First-principles data

According to LC-ωPBE-D3(BJ)/SMD//B3LYP-D4, aqueous acid attack by H3O⁺ on cluster-modeled GaAs (Ga(OH)2(H2O)-AsH2) with hydrolytic Ga-As bond rupture (explicit solvation by 6 extra waters, 1 molar etchant, hydrolytic mechanism) (remark: this method missed its lab check; in ωB97M-V/SMD it lies below a neighboring minimum, so is no barrier from that side; includes the metal's uptake of water; the metal may hold too few waters) has a Gibbs energy of the second transition state relative to the separated reactants (Ga-As breaks, 25 °C) of -4.4 kJ/mol.
According to ωB97M-V/C-PCM//B3LYP-D4, H3PO4-assisted hydrolysis of the Si–N bond in the silicon nitride cluster model Si(OH)3-NH2 in aqueous solution (1 M etchant, 3 more waters treated explicitly, associative channel) (remark: this method missed its lab check; in ωB97M-V/SMD it lies below a neighboring minimum, so is no barrier from that side) has a Gibbs energy of the second transition state relative to the separated reactants (H transfer, 25 °C) of -0.5 kJ/mol.
At the ωB97M-V/SMD//B3LYP-D4 level, germanium–fluorine bond rupture by water in [GeF4–F]⁻(aq) (neat H₂O, associative path, 3 added explicit H₂O) (remark: this method missed its lab check; in ωB97M-V/SMD it lies below a neighboring minimum, so is no barrier from that side) shows a Gibbs energy of the second transition state relative to the separated reactants (H transfer, 25 °C) of -18.6 kJ/mol.
At the PBE0-D3(BJ)/SMD//B3LYP-D4 level, the aqueous cleavage of the B-O bond of B(OH)2-OSi(OH)3 (a cluster model of borosilicate glass) by HF with acetic acid (3 extra explicit H2O, [preassociated etchant] = 1 M, associative mechanism) (remark: this method missed its lab check; in ωB97M-V/SMD it lies below a neighboring minimum, so is no barrier from that side) shows a Gibbs energy of the second transition state relative to the separated reactants (H transfer, 25 °C) of 18.1 kJ/mol.